Calculated properties

HSE06+D3 run on Hf2SnS4Se2 [Cm] finished: lattice constant a = 14.01 Å, lattice constant b = 3.663 Å, lattice constant c = 8.900 Å, density = 5.783 g/cm³, mean distance to the nearest neighbour = 2.541 Å, β of the conventional cell = 106.7 °
r2SCAN run on SrIr4In6 [I-42m] finished: lattice constant a = 6.987 Å, lattice constant c = 9.995 Å, density = 10.52 g/cm³, mean distance to the nearest neighbour = 2.702 Å, shortest distance between two atoms = 2.609 Å
r2SCAN run on Sr2Pt4PdGa3 [P-4m2], Ga-site Zn (8-fold site), 1/12 substitution finished: lattice constant a = 4.204 Å, lattice constant c = 11.03 Å, mean distance from the doped site to its 8 nearest neighbours = 2.795 Å, change in volume per atom = -0.111 %
PBEsol run on Ge2SiN4 [R3m] finished: lattice constant a = 5.709 Å, lattice constant c = 13.97 Å, density = 5.796 g/cm³, mean distance to the nearest neighbour = 1.866 Å, mean distance from Si to its 4 nearest neighbours = 1.861 Å
r2SCAN run on La3Al2Sn2 [Immm] finished: lattice constant a = 4.412 Å, lattice constant b = 4.697 Å, lattice constant c = 19.85 Å, density = 5.716 g/cm³, mean distance to the nearest neighbour = 2.941 Å, shortest distance between two atoms = 2.523 Å
r2SCAN run on Cd4Zn3Te7 [R3m], Cd-site In (site 1 of 4), 1/12 substitution finished: lattice constant a = 4.494 Å, lattice constant c = 78.25 Å, mean distance from the doped site to its 4 nearest neighbours = 2.912 Å, change in volume per atom = 0.830 %
r2SCAN run on V5Ni [C2/m], vanadium-site Cr (site 1 of 3), 1/20 substitution finished: lattice constant a = 4.197 Å, lattice constant b = 12.03 Å, lattice constant c = 2.996 Å, mean distance from the doped site to its 8 nearest neighbours = 2.472 Å, change in volume per atom = -0.625 %
r2SCAN run on NbMo2Si6 [C222] finished: lattice constant a = 4.684 Å, lattice constant b = 8.055 Å, lattice constant c = 6.535 Å
r2SCAN run on MgCu4In [F-43m], Zn substituting for In, 1 in 4 finished: lattice constant a = 6.953 Å, mean distance from the doped site to its 16 nearest neighbours = 2.882 Å, change in volume per atom = -1.400 %
r2SCAN run on VNbCSn [P-3m1], vanadium-site Zr, 1/8 substitution finished: lattice constant a = 3.214 Å, lattice constant c = 13.47 Å, mean distance from the doped site to its 3 nearest neighbours = 2.251 Å, change in volume per atom = 2.177 %
r2SCAN run on MgMo2Si2 [P4/mbm], Mo-site Ta, 1/12 substitution finished: lattice constant a = 6.623 Å, lattice constant c = 3.328 Å, mean distance from the doped site to its 6 nearest neighbours = 2.584 Å, change in volume per atom = 0.657 %
r2SCAN run on Ba3Sr [P-6m2], Ba-site Cs (next to 12 Ba), 1/27 substitution finished: lattice constant a = 4.470 Å, lattice constant c = 14.82 Å, mean distance from the doped site to its 12 nearest neighbours = 4.572 Å, change in volume per atom = 1.290 %
r2SCAN run on V8Ir [I4/mmm] finished: lattice constant a = 8.952 Å, lattice constant c = 2.972 Å, density = 8.363 g/cm³, mean distance to the nearest neighbour = 2.558 Å, shortest distance between two atoms = 2.533 Å
r2SCAN run on Ta3Nb2TiC6 [P-1] finished: lattice constant a = 3.150 Å, lattice constant b = 5.446 Å, lattice constant c = 8.321 Å
r²SCAN+rVV10 run on Mn2GeI6 [P-31m] (remark: not the ground state) finished: lattice constant a = 7.208 Å, lattice constant c = 6.838 Å
r2SCAN run on C15 TiCr2, Ti-site Sb, 12.5% Sb doping finished: lattice constant a = 6.836 Å, mean distance from the doped site to its 16 nearest neighbours = 2.882 Å, change in volume per atom = 0.582 %